Calculated properties

With DFT (r2SCAN), we obtain for W2CuCdO8 (P2) (remark: doubtful) a density of states within about 0.4 eV of the Fermi level of 0.320 states/eV per atom. Calculations on W3NbS8 (Cm) with DFT (LDA) yield a density of states within about 0.4 eV of the Fermi level of 0.310 states/eV per atom. With DFT-PBE, we obtain for Sr4V3O10 (I4/mmm) (-1% biaxial strain in the (001) plane) a density of states within about 0.4 eV of the Fermi level of 0.312 states/eV per atom, a spin polarisation near the Fermi level of 23.57 %, a largest spin moment on one atom of 0.462 μB, an energy relative to the unstrained cell of 1.992 meV/atom and a mean in-plane stress, positive in tension of -2.913 GPa. With DFT (r2SCAN), we obtain for pentlandite nonacobalt octasulfide (-1% uniaxial strain along [001]) a density of states within about 0.4 eV of the Fermi level of 0.407 states/eV per atom, an energy relative to the unstrained cell of 0.954 meV/atom and a uniaxial stress, positive in tension of -2.144 GPa. With LAK, we obtain for GaTlMg10 (C2) a density of states within about 0.4 eV of the Fermi level of 0.338 states/eV per atom. Calculations on ReW2O9 (P-3m1) (-3% uniaxial strain along [11-20], other dimensions held) with SCAN yield a density of states within about 0.4 eV of the Fermi level of 0.136 states/eV per atom, an energy relative to the unstrained cell of 18.00 meV/atom and a uniaxial stress, positive in tension of -14.14 GPa. Calculations on Ni7Ge2Si2 (P3m1) (at 8 GPa) with DFT-PBEsol yield a density of states within about 0.4 eV of the Fermi level of 0.487 states/eV per atom. With GFN1-xTB (tight binding), we obtain for TaW2MoS8 (Pmm2) (-1% uniaxial strain along [100]) a density of states within about 0.4 eV of the Fermi level of 0.368 states/eV per atom, an energy relative to the unstrained cell of 0.926 meV/atom and a uniaxial stress, positive in tension of -1.868 GPa. Calculations on MoWSn2Se8 (Imm2) (-2.4% uniaxial strain along [001]) with DFT-PBEsol yield a density of states within about 0.4 eV of the Fermi level of 0.274 states/eV per atom. With DFT-PBE, we obtain for AlTaTiC (P-3m1) (P-3m1 order with 0% unlike pairs) a density of states within about 0.4 eV of the Fermi level of 0.317 states/eV per atom. Calculations on ordered ZrSe0.5Te1.5 (Pm) (on the lattice of Mo2SeTe3) with PBE+D3(BJ) yield a density of states within about 0.4 eV of the Fermi level of 0.442 states/eV per atom. With rVV10, we obtain for Al5InN5As (P3m1) (on the lattice of GaAl5N5As) a density of states within about 0.4 eV of the Fermi level of 0.142 states/eV per atom. Calculations on Pd2Se3S (P21) (+0.75% biaxial strain in the (001) plane) with optB88-vdW yield a density of states within about 0.4 eV of the Fermi level of 0.305 states/eV per atom. Calculations on GaMoMg14 (Amm2) with DFT-PBEsol yield a density of states within about 0.4 eV of the Fermi level of 0.559 states/eV per atom. Calculations on MoB2 (molybdenum diboride) (P63/mmc) (+1.5% uniaxial strain along [1-100]) with DFT (r2SCAN) yield a density of states within about 0.4 eV of the Fermi level of 0.271 states/eV per atom, an energy relative to the unstrained cell of 3.375 meV/atom and a uniaxial stress, positive in tension of 7.843 GPa. With LDA (VWN), we obtain for Ni2FeO4 (Fd-3m) (-2.25% biaxial strain in the (001) plane) (remark: doubtful) a density of states within about 0.4 eV of the Fermi level of 0.744 states/eV per atom. Calculations on SnSi11 (C222) (+1.6% biaxial strain in the (001) plane) with AM05 yield a density of states within about 0.4 eV of the Fermi level of 0.369 states/eV per atom. Calculations on Pt7Si4 (Imm2) with WC yield a density of states within about 0.4 eV of the Fermi level of 0.321 states/eV per atom. Calculations on GeSi6C6Sn (R3m) (-2% uniaxial strain along [11-20]) with DFT-PBE yield a density of states within about 0.4 eV of the Fermi level of 0.133 states/eV per atom, an energy relative to the unstrained cell of 4.502 meV/atom and a uniaxial stress, positive in tension of -5.909 GPa. With DFT-PBE, we obtain for Pd3Cu2Au4Sb3 (P3m1) a density of states within about 0.4 eV of the Fermi level of 0.488 states/eV per atom. With DFT-PBEsol, we obtain for HfTi2NbSi8 (Amm2) a density of states within about 0.4 eV of the Fermi level of 0.338 states/eV per atom. With DFT (r2SCAN), we obtain for Ga3Ti2Hf3 (P63/mcm) (+2.4% biaxial strain in the (0001) plane, other dimensions held) (remark: doubtful: the average over energy may be far from the value at the Fermi level itself, and can even change the other way) a density of states within about 0.4 eV of the Fermi level of 0.839 states/eV per atom. Calculations on Nb2HfPb3O9 (Cmmm) (-3% biaxial strain in the (001) plane) with WC yield a density of states within about 0.4 eV of the Fermi level of 0.299 states/eV per atom, an energy relative to the unstrained cell of 33.35 meV/atom and a mean in-plane stress, positive in tension of -14.14 GPa. Calculations on V2Mo2S7Se (P3m1) with r2SCAN+rVV10 yield a density of states within about 0.4 eV of the Fermi level of 0.140 states/eV per atom, a spin polarisation near the Fermi level of -32.09 % and a largest spin moment on one atom of 0.977 μB.